## hexagonal La2O3 (P-3m1), Zr on La's site next to interstitial O, charge +2, spin 1/2, about C1 symmetry, nucleus: La with 8 O at 2.30 to 2.88 Å, 2.88 Å from the atom with the most spin
r2SCAN on HSE06 geometries results
remark: the isotropic part lacks core polarization
isotropic ¹³⁹La hyperfine coupling a: -12.3 MHz
axial ¹³⁹La hyperfine coupling b (A∥ = a + 2b): -1.17 MHz